## tetragonal zircon bismuth vanadate [I4_1/amd, no. 141]
r2SCAN+rVV10 results
magnetization M: 0.0 μB/atom

## Ca2TiSnO6 [R3]
r2SCAN meta-GGA results
magnetization M: 0.0 μB/atom

## BaLaBr5 [P2_1/m, no. 11]
r2SCAN+rVV10 results
magnetization M: 0.0 μB/atom

## Tl3AlF6 (thallium hexafluoroaluminate) [C2/m, no. 12]
PBE0 results
magnetization M: 0.0 μB/atom

## CoOsF6 [R-3, no. 148]
r2SCAN+U results
magnetization M: 0.1 μB/atom

## zircon-type ErCrO4
DFT (PBE) results
remark: 4f moments left out
magnetization M: 0.2 μB/atom

## NiMnF6 [Fm-3m, no. 225]
r2SCAN+U results
magnetization M: 0.6 μB/atom
expt.: NiMnF6 (phase not stated): saturation moment per atom 0.569 μB (4.2 K)

## RbSn2Br5 [I4/mcm, no. 140]
HSEsol results
magnetization M: 0.0 μB/atom

## manganolangbeinite (K2Mn2(SO4)3)
r2SCAN+U+rVV10 results
magnetization M: 0.0 μB/atom

## Ti5Hg2C3 [R-3m]
r2SCAN meta-GGA results
magnetization M: 0.0 μB/atom

## Ta7WBTe [Cmcm]
r2SCAN+rVV10 results
magnetization M: 0.0 μB/atom

## La2ZnTiO6 (lanthanum zinc titanate) [P2_1/c, no. 14]
DFT (PBE) results
magnetization M: 0.0 μB/atom

## K3FeO4 (potassium ferrate(V)) [Pnma, no. 62]
r2SCAN meta-GGA results
remark: the magnetic order is undecided
magnetization M: 0.4 μB/atom

## alpha-Hg3S2Cl2 [I213]
HSE06+D3 results
magnetization M: 0.0 μB/atom

## Na3LuSb2 [Ibam, no. 72]
r2SCAN meta-GGA results
magnetization M: 0.0 μB/atom

## V3Se7 [C2/m, no. 12]
DFT (PBE) results
magnetization M: 0.1 μB/atom

## CsCuMgTe2 [I-4m2]
DFT (PBE) results
magnetization M: 0.0 μB/atom

## Li2RhGa [Fm-3m, no. 225]
r2SCAN meta-GGA results
magnetization M: 0.0 μB/atom

## LaFeNi8Si4 [I4/mcm, no. 140]
r2SCAN meta-GGA results
remark: the magnetic order is undecided
magnetization M: 0.2 μB/atom

## AgSrLuTe3 [Cmcm, no. 63]
r2SCAN+rVV10 results
magnetization M: 0.0 μB/atom

## La2CrReN6 [Fm-3m]
DFT (PBEsol) results
magnetization M: 0.0 μB/atom

## KCrF4 [P4/mmm, no. 123]
r2SCAN+U results
magnetization M: 0.0 μB/atom

## LiBeN [P4/nmm, no. 129]
r2SCAN meta-GGA results
magnetization M: 0.0 μB/atom

## URuGe [P-62m, no. 189]
r2SCAN meta-GGA results
magnetization M: 0.0 μB/atom